Calculated properties

Crystal, Symmetry, Method, Bulk modulus K [GPa], measured
Al2CoLa, Cmcm, r²SCAN, 74, -
PtTeSe, P3m1, r²SCAN+rVV10, 59, -
HgNdCsSe3, Cmcm, r²SCAN+rVV10, 26, -
ζ-V2O5, C2/m, r²SCAN, 64, V2O5 (Pmmn): bulk modulus = 50 GPa
Zn2MnP2O8, P21/c, r²SCAN+U, 79, -
AlNi8, I4/mmm, r²SCAN, 211, -
Cs2S, Pnma, r²SCAN+rVV10, 17, bulk modulus = 6.7 GPa
beta-titanium(III) bromide, -, r²SCAN+U+rVV10, 15, -
BiGaCoLa2, P4/mmm, r²SCAN+rVV10, 67, -
PdTaTe5, Cmcm, r²SCAN+rVV10, 35, -
NiBiSbO6, P42nm, r²SCAN+U, 174, -
HgMg2S3, Fdd2, r²SCAN, 59, -
Pt2BaGeSb, P21/m, r²SCAN, 90, -
Ni2MgLaGe2, P-3m1, r²SCAN, 102, -
HP2-SiS2, P21/c, r²SCAN, 24, -
AuTi2C, R-3m, r²SCAN, 171, -
SnNbY, P4/nmm, r²SCAN, 95, -
Pd3Mg9Ca, C2/m, r²SCAN, 57, -
Zn2Rh4NiHf, P4/mmm, r²SCAN, 205, -
CrSrAsO6, P312, r²SCAN+U, 116, -
Rb2VO8P2, P212121, r²SCAN+U, 34, -
Li2NiW2O8, P-1, r²SCAN+U, 126, -
Ni5La2B4, C2/m, r²SCAN, 147, -
Al4Rh3Ru, Pmmm, r²SCAN, 218, -
CsSrN9, C2/c, r²SCAN, 28, -
Y6GeTe5, C2/m, r²SCAN+rVV10, 65, -
ZnCuRh2Ca4, P-6m2, r²SCAN+rVV10, 32, -
Co4Hf3Sc, Pmmm, r²SCAN, 142, -
AlIrFeZr, F-43m, r²SCAN, 206, -
Al3Ta2Ti4C3, C2/c, r²SCAN, 163, -
La6Ge2SeS3, C2/m, r²SCAN+rVV10, 73, -
Sn3Nb10Ta2As, Pmmm, r²SCAN, 177, -